Computed values

r2SCAN+rVV10 run on Hf2Si2O5N2 in the amorphous state, reaction Hf-N + HF → Hf-F + H-N of one molecule with one Hf-N bond, at one 2.21 Å bond picked as typical, with the attacked Hf bonded to 5 O and 1 N, and the leaving N to 1 Si and 3 Hf at angles of 99°, 104° and 120° to the bond, in the product (remark: a learned potential made the glass; other bonds change too; the molecule splits at another bond first; the attacked bond doesn't fully break) finished: Hf–N distance for the scissile bond (attacked to departing atom) = 2.28 Å, distance between the attacked Hf and the F of the molecule = 2.07 Å, r(F_mol···H_transferred) = 2.23 Å, N(leaving)–H(transferred) distance = 1.05 Å